With optPBE-vdW, we obtain for the actinium ruthenium cobalt oxide AcRuCoO₆ in P-31c, No. 163 (remark: doubtful: it includes the strain energy of another functional's geometry) a ΔE vs. P312 order of -0.194 meV per atom.
Calculations on CsTlCl3 in Pm-3m with DFT-LDA yield a density of electronic states g(E) within roughly 0.2 eV on either side of the Fermi level of 0.194 states/eV per atom.